| compound | system | method | remark | result |
|---|---|---|---|---|
| adsorbed N(CH3)3 on Co(0001) | - | optB88-vdW//rev-vdW-DF2 | the same calculation in rev-vdW-DF2 missed its lab check | adsorption energy (negative values indicate binding) -1.09 eV; reaction energy to form it from the gases CH4, NH3 and H2 1.52 eV |
| a-HfO2 (6.7 OH/nm²) | MoO2Cl2 adsorbed on a full inhibitor layer of trimethoxy(propyl)silane (bound by Si(nPr)(OMe)3 + H* → SiC5H13O2* + CH4O; 2.5 per nm²), less one molecule per cell,, surface cell area 1.19 nm² | transition-state theory on rev-vdW-DF2//r2SCAN+rVV10 | not checked against measurements; one patch of a glass that a learned potential made; with estimated vibrations | Arrhenius activation energy for molecular desorption (400 °C) 1.27 eV; log10(k_des/s⁻¹) for molecular desorption at 250 °C 5.0; log10(k_des/s⁻¹) for molecular desorption at 400 °C 7.7; log10(k_des/s⁻¹) for molecular desorption at 550 °C 9.4 |
| reaction cyclo[CH2CHCHCHCHCH]* → C6H6* + H* on Al-terminated γ-TiAl(110) | - | r2SCAN+rVV10//rev-vdW-DF2 | not checked against measurements; the slab's lower magnetic state isn't used | reaction energy relative to isolated adsorbed species, without coadsorbate interactions -0.89 eV |
| the reaction SiH3SiH2* → SiH3* + SiH2* on Ru(0001) | - | harmonic transition-state theory on RPBE//rev-vdW-DF2 | an adsorbate has partly split | log10 k_fwd (s⁻¹) at 200 °C 9.3; log10 k_fwd (s⁻¹) at 300 °C 9.9; log10 k_fwd (s⁻¹) at 400 °C 10.3 |
| tetragonal WSi2(112) slab, Si-terminated, with adsorbed atomic O | - | optB88-vdW//rev-vdW-DF2 | the same calculation in rev-vdW-DF2 missed its lab check; the surface itself rearranges | energy of formation from H2O(g) and H2(g) -1.07 eV |
| adsorbed CH3NCH on Mo(111) | - | rev-vdW-DF2 | - | minimum bond length from adsorbed-species carbon to surface molybdenum 2.13 Å; minimum bond length from adsorbed-species nitrogen to surface molybdenum 2.25 Å; longest C-H bond length in the adsorbate 1.14 Å; longest C-N bond length in the adsorbate 1.48 Å |
| transition state of the gas-phase oxidative addition IrCp(CO) + CH4 → IrH(CH3)Cp(CO) | triplet channel | ωB97X-D3(BJ) | - | abs(ν_imag) 912 cm^-1; Hirshfeld charge of the first reactant fragment 0.00 e; net spin population on the first reactant fragment 1.79 |
| gas-phase ion-pair process e⁻ + Sc(SH)3 → Sc(SH)2⁺ + SH⁻ + e⁻ | - | CCSD(T)//ωB97X-D3(BJ) | not checked against measurements | thermochemical threshold at 0 K 8.52 eV |
| β-Si3N4(0001) surface terminated with 6.0 NH2 and 6.0 NH per nm² | band of the Si-N stretch of NH2 bonded to Si (mixed with the motion of the slab's own bonds; one mode per cell) at the reacting site after the step N-H* + SiMe2(NMe2)2 → N-SiMe(NMe2)2* + CH4, 1.5 nm² surface cell | rev-vdW-DF2 | the product may have lower forms | bond length averaged over the stretching bonds 1.736 Å |
| zinc-blende Si0.5Ge0.5 | F(i)–Va(Ge) center, an ordered alloy, charge -1, spin 1, about Cs symmetry, nucleus: Si with 4 Ge at 2.39 to 2.40 Å, 2.39 Å from the atom with the most spin, mean of 2 alike | hybrid DFT (HSE06) | the isotropic part lacks core polarization | ²⁹Si A-tensor principal component of least magnitude -3.54 MHz; middle principal silicon-29 HFC value by magnitude -4.53 MHz; ²⁹Si A-tensor eigenvalue of greatest magnitude -8.58 MHz |
| amorphous In-Ga-O with In:Ga = 2:1 | In atom (neighbours O at 2.11, 2.15, 2.18, 2.20 and 2.21 Å; nearest metal In at 3.13 Å; 2.14 Å from the defect) at an O vacancy (charge +1; the missing O was bonded to 3 In and 1 Ga; nearest metals In at 1.9 Å, In at 2.1 Å, Ga at 2.2 Å, In at 2.7 Å and Ga at 3.3 Å) | HSE06 on r2SCAN geometries | not checked against measurements; a learned potential made the glass; this method's Ga and In couplings were 30 to 70% too small in two measured radicals; the isotropic part lacks core polarization; this form is never the stable one in HSE06 | ¹¹⁵In Fermi contact hyperfine coupling 864 MHz; principal value of A(¹¹⁵In) with the smallest magnitude 819 MHz; ¹¹⁵In A-tensor principal value (middle by absolute value) 821 MHz; largest-magnitude principal value of the ¹¹⁵In hyperfine tensor 951 MHz |
| otherwise H-terminated Si(110) | cell's unreacted Si-H bonds (9, held in place) around the step SbH3(g) → SbH2* + H* (at two bonded surface atoms (bare Si and bare Si)), 1.3 nm² surface cell | PBEsol Born charges | not checked against measurements; rough, from few k-points | total stretching-mode intensity I_IR before the reaction step (surface-normal field) 68 km/mol |
| InGaZnO4 in a low-density amorphous state at 5.24 g/cm³ | In atom (bonded to 6 O at 2.07 to 2.24 Å), defect-free quenched configuration #1 | r2SCAN with semicore states | such values missed their lab check, which had only other elements; a learned potential made the glass | C_Q (e²qQ/h) of ¹¹⁵In 198 MHz |
| gas-phase reaction AlH(CH3)2 → Al(CH3)2 + H | - | a collision-limit estimate on r2SCAN-D4//PBE0-D3(BJ) with Lindemann falloff | not checked against measurements | log₁₀ k_ub (s⁻¹), upper bound at T = 300 °C and p(N2) = 100 Pa -14.6 |
| polar Pca2₁ Hf0.5Zr0.5O2 containing La on 6.25% of cation sites together with compensating O-site vacancies on 1.56% of O sites | biaxially strained (-2%) (111) film, single Hf15Zr15La2O63 SQS, coherent polarization reversal by exchange of the polar and nonpolar spacer layers | DFT (LDA) | not checked against measurements | ΔE between final and initial polarization states, E_final − E_initial, with dopants kept on their original sites 33.4 meV per formula unit; P_s along c (ΔP/2) 53.9 μC/cm2 |
| a-SiO2 (4.1 OH/nm²) | reaction C2H5O* → C2H4 + OH* at a full inhibitor layer of ethanol (bound by EtOH + OH* → C2H5O* + H2O; 3.4 per nm²), surface cell area 1.45 nm² | transition-state theory on r2SCAN+rVV10 | this method missed its lab check on layers' densities and losses; one patch of a glass that a learned potential made; the slab has a lower form; with estimated vibrations | log10 A_fwd (pre-exponential in s⁻¹, T = 250 °C) 12.7; base-10 logarithm of the forward rate constant in s⁻¹ at 250 °C -10.7 |
| gaseous Mn(OH) | name: hydroxomanganese | r2SCAN-D4//ωB97X-D3(BJ) | not checked against measurements | VIE 7.71 eV; AIE 7.56 eV; EA (vertical) 0.67 eV; EA_ad 0.74 eV; vertical photodetachment energy of the anion 0.82 eV |
| AlN(0001) surface with 3/4 of the topmost Al atoms terminated by NH2 and the remaining 1/4 by NH3 | F atom (bonded to B; accepting 2 H bonds from N; one of 3 alike) of intact adsorbed BF3, surface coverage 1.00 nm⁻² | r2SCAN ΔSCF on r2SCAN+rVV10 geometries | not checked against measurements; the slab has an unscreened polarization field | F 1s XPS chemical shift referenced to the F atom bonded to B in the free BF3 molecule -4.98 eV; F 1s initial-state shift vs. B-bound F in BF3(g) -3.08 eV; final-state term of ΔBE(F 1s) vs. gas-phase BF3 (reference F bonded to B) -1.90 eV |
| 3R-MoS2 | Nb(Mo) center | DD-RSH-CAM + a hydrogenic model with r2SCAN's band mass | less sure for a partly filled d or f shell; this method missed its lab check | charge-state transition level (0/-) referenced to the VBM 0.08 eV; charge-state transition level (0/-) under the CBM 1.30 eV |
| wurtzite Al0.67Sc0.33N with La on 8.33% of the cation sites | (0001) film at -2% biaxial strain, one quasi-random Al28Sc16La4N48 cell | DFT (r2SCAN) | not checked against measurements | longitudinal sound velocity v_33^D 8.36 km/s |
| amorphous In-Ga-Zn oxide (In:Ga:Zn = 3:1:1) | In atom (bonded to 6 O; 3.74 Å from the defect) at an O vacancy holding two H (charge +2; as one H on metal and a hydroxyl; the missing O was bonded to 2 In and 2 Zn; nearest metals In at 2.0 Å, Zn at 2.2 Å, In at 2.4 Å, Zn at 2.7 Å and Zn at 3.1 Å) | LAK on r2SCAN geometries | such values missed their lab check, which had only other elements; a learned potential made the glass | C_Q (e²qQ/h) of ¹¹⁵In -270 MHz |
| tetragonal (P42/nmc) ZrO2 co-doped with La on 12.5% and Ce on 6.25% of the cation sites, with compensating vacancies on 3.12% of the O sites | cell and ions relaxed to zero stress, single Zr26La4Ce2O62 SQS cell | DFT (LDA) | not checked against measurements; the tetragonal cell is distorted, and is tetragonal only on average | shortest lattice parameter of the pseudocubic cell 5.124 Å; median of the three pseudocubic lattice parameters 5.153 Å; longest pseudocubic lattice parameter 5.158 Å |
| a Ge dangling bond (backed by two Ge and one Si) near the interface of SiO2 on relaxed Si0.25Ge0.75(001) | 0.5 Å into the Si0.25Ge0.75 from interface 2, total charge +1, reaction: Ge-H + H on an anion → bare Ge + H2 | r2SCAN + transition-state theory with a kT/h prefactor | one path at one site in one model; the same calculation in HSE06 missed its lab check | log10 k_f (k_f in s⁻¹, ZPE-corrected) at 125 °C 8.3; log10 k_f (k_f in s⁻¹, ZPE-corrected) at 400 °C 10.4; log10 of the ZPE-corrected reverse rate constant in s⁻¹ at 125 °C 9.0; log10 of the ZPE-corrected reverse rate constant in s⁻¹ at 400 °C 10.8 |
| gas-phase oxidative addition Pt(CH3)2(cod) + CH4 → PtH(CH3)3(cod) | cod: 1,5-cyclooctadiene | PW6B95-D3(BJ)//ωB97X-D3(BJ) | the same calculation in ωB97M-V missed its lab check on transition metals' reaction enthalpies; the path may end in a higher isomer of the product | ΔH_r(T = 298 K) 143.1 kJ/mol |
| isolated neutral P–V diatomic system | unrestricted formalism, lowest electronic state obtained | scalar-relativistic LDA | unlike r2SCAN's | net unpaired electron count at an internuclear distance of 0.7 Å 2; net unpaired electron count at an internuclear distance of 0.8 Å 0.00; net unpaired electron count at an internuclear distance of 0.9 Å 2; net unpaired electron count at an internuclear distance of 1 Å 2; net unpaired electron count at an internuclear distance of 1.1 Å 2; net unpaired electron count at an internuclear distance of 1.2 Å 2 |
| NH adsorbed on the silicon-terminated (021) face of the C49 polymorph of TiSi2 (a axis shortest, b axis longest) | - | rev-vdW-DF2 | - | q_Bader(ads) -1.29 e; ΔΦ (after minus before adsorption) at one adsorbate per 1.36 nm² -0.18 eV; highest adsorbate normal-mode frequency (harmonic approximation) 3432 cm^-1 |
| CH3N/CoSi2(110) with mixed Co/Si termination | - | r2SCAN+rVV10//rev-vdW-DF2 | the same calculation in rev-vdW-DF2 missed its lab check | reaction energy to form it from the gases CH4, NH3 and H2 0.17 eV |
| isolated neutral Cu–As diatomic system | state: lowest found, energy reference: free atoms | scalar-relativistic r2SCAN | not checked against measurements | pair potential V(r) at r = 1.2 Å 35.66 eV; pair potential V(r) at r = 1.3 Å 21.34 eV; pair potential V(r) at r = 1.4 Å 12.33 eV; pair potential V(r) at r = 1.5 Å 6.592 eV; pair potential V(r) at r = 1.6 Å 2.923 eV; pair potential V(r) at r = 1.8 Å -0.832 eV |
| amorphous InGaZnO_x (In/Ga/Zn molar ratio 4/2/3) | Zn atom (neighbours O at 1.89, 1.97, 2.04 and 2.11 Å; nearest metal Ga at 2.84 Å), defect-free quenched configuration #5 | DFT (r2SCAN) | not checked against measurements; a learned potential made the glass | Zn 1s binding energy shift in the initial-state approximation, relative to the Zn mean in the pristine film 0.72 eV |
| tausonite (TiSrO3) | Mo(i) center | r2SCAN with HSE06 band edges | a lower state may be missing; less sure for a partly filled d or f shell; an unsure finite-size correction; the host's gap is unsure | charge-state transition level (6+/5+) referenced to the VBM 1.67 eV; charge-state transition level (6+/5+) under the CBM 1.66 eV |
| gas-phase reaction PtF5 → PtF4 + F | - | ωB97M(2)//PBE0-D3(BJ) | not checked against measurements; spin-orbit coupling is treated only roughly | bond strength as the dissociation enthalpy at T = 298 K 134.3 kJ/mol |
| anatase-phase TiO2 with 1 Ti replaced by La and 1 O replaced by F in a cell of 8 formula units | lowest-energy configuration found, relaxed to zero stress, space group P1, parent anatase axes with a ≤ b, single domain at 0 K and constant strain | DFT (PBEsol) | the same calculation in r2SCAN+rVV10 missed its lab check; a very soft mode makes the permittivity uncertain along one axis; functionals give different space groups; the cell is polar, so this may be a frozen ferroelectric's response | smallest eigenvalue of the static dielectric tensor 28.3; median eigenvalue of the static permittivity tensor ε_s 40.0; ε_static (largest eigenvalue) 145 |